Compound	Space group	Case	Method	Remark	Surface energy [J/m²]
galena (lead monosulfide)	-	(001) slab, 14.7 Å thick	DFT-LDA	-	0.41
MgTaNbO6	P-42_1m	(100) slab, 4.7 Å thick	PET-OMat-S (machine-learned potential)	-	0.83
Ta2NbC2Si	I4mm	(110) surface, 8.7 Å film	DFT (PBE)	-	1.69
2H delafossite silver cobaltite	-	(11-20) slab, 4.3 Å thick	r2SCAN meta-GGA	doubtful: it includes the strain energy of another functional's geometry	1.76
HfTaSi2	R-3m	(11-20) slab, 3.7 Å thick	DFT (PBEsol)	-	1.97
Fe3Co2	Fmmm	(010) surface, 4.0 Å film	EAM (force field)	-	1.73
W2Co2BP	Pmn2_1	(010) slab, 11.7 Å thick	DFT (PBEsol)	-	3.04
chromium orthoniobate (CrNbO4)	I-4m2	(100) slab, 7.7 Å thick	DFT (PBEsol)	-	0.81